Simulation summary

Yb(O₂)F₂ in No. 12 by r2SCAN+rVV10 => avg. Bader vol. (Yb) 12.1 Å^3, avg. Bader vol. (O) 12.4 Å^3, avg. Bader vol. (F) 12.3 Å^3
Na₃TlAt₄ in No. 65 by r2SCAN+rVV10 => avg. Bader vol. (Na) 10.9 Å^3, avg. Bader vol. (Tl) 32.7 Å^3, avg. Bader vol. (At) 60.0 Å^3
Hf₂TiNi₃PdAs₄ in No. 6 by DFT (r2SCAN) => avg. Bader vol. (Hf) 13.4 Å^3, avg. Bader vol. (Ti) 10.3 Å^3, avg. Bader vol. (Ni) 13.0 Å^3, avg. Bader vol. (Pd) 16.8 Å^3, avg. Bader vol. (As) 20.2 Å^3
ZrNi4Zn8 in I4/mmm by DFT (r2SCAN) => avg. Bader vol. (Zr) 15.0 Å^3, avg. Bader vol. (Ni) 12.9 Å^3, avg. Bader vol. (Zn) 13.3 Å^3